First-principles data

[r2SCAN] CoHf6N4 (#63): abs(m_spin) on Co (SOC) = 0.82 μ_B
[r2SCAN+rVV10] Cu2MgSbSe4 (#121): real relative permittivity (n² − k²) at 633 nm = 9.4, imaginary dielectric function ε_2(633 nm) = 5.1